Simulation summary

Compound, Case, Method, Remark, "Isotropic Ti-47 hyperfine coupling constant of the atom with the largest spin density, charge state -1 [MHz]"
Ti on the Si site near the interface of Si4O5N2 on Si(001), "1.5 Å from interface 2 in a-Si4O5N2, coordinated by 1 N and 3 O", HSE06, one site in one model; this method missed its lab check, -24.8